{"compound": "Au at the fcc Cu Σ13 (320)[001] symmetric tilt boundary", "system": "most stable site, one solute atom per 0.69 nm²", "method": "DFT-r2SCAN", "shortest Au-Cu distance from the solute [Å]": 2.69, "Bader charge of the Au solute [e]": -0.51, "site volume of the Au solute from Voronoi tessellation [Å^3]": 14.2}